Simulation summary

DFT-LDA gives a neutral Se vacancy (site 2 of 3) in trigonal ordered In0.5Ga0.5S0.25Se0.75 (#156) (under +1% of biaxial strain in the (0001) plane (on the ordered crystal's own axes), 32-atom cell, from the pure elements) (remark: doubtful: it includes the strain energy of another functional's geometry) a formation energy of 3.15 eV.
In experiments on Al0.75Ga0.25As (alloy, F-43m), the band gap is 2.0 eV (300 K, indirect, Schottky barrier photoresponse). GW (G₀W₀@PBE) predicts that cubic ordered Al0.75Ga0.25As (#215) has a computed band gap of 1.83 eV.
r²SCAN predicts that hexagonal NbSiC2 (#186) has a density of states within about 0.4 eV of the Fermi level of 0.376 states/eV per atom.
GGA-PBEsol predicts that a neutral K vacancy in orthorhombic potassium tetrafluoronickelate(II) (K2NiF4) (#69) (28-atom cell) (remark: doubtful) has a net spin moment of the cell of 0.072 μB and a largest spin moment on one atom of 1.698 μB.
EAM (force field) gives AgAl3 (C2/m) a volume of 16.6 Å³ per atom.
GGA-PBEsol gives the (010) facet of orthorhombic Cd2ZnTe3 (#44) (13.5 Å film) a mean distance to the nearest neighbour of 2.683 Å, a distance between the film's outermost nuclei of 11.50 Å and a shortest distance between two atoms of 2.605 Å.
MACE-MPA-0 (machine-learned potential) predicts that a neutral Ti vacancy in ZrTiN2 (R-3m) (32-atom cell, from the pure elements) has a formation energy of 3.47 eV.
PBE+D3(BJ) predicts that a 2D form of trigonal TaPbPCl (#156) (2 layers) (remark: doubtful) has a work function of 3.78 eV.